First-principles data

## InGaZnO4 with an amorphous structure, In atom (bonded to 5 O; 3.30 Å from the defect) at interstitial H (charge -1; as H on metal; nearest metals In at 1.8 Å, In at 2.0 Å, Ga at 3.0 Å, Ga at 3.0 Å and In at 3.1 Å)
HSE06 on r2SCAN geometries results
remark: such values missed their lab check, which had only other elements; a learned potential made the glass; usually not the lowest form at this charge; includes a lasting rearrangement of the glass
¹¹⁵In quadrupole coupling C_Q (eQV_zz/h): -263 MHz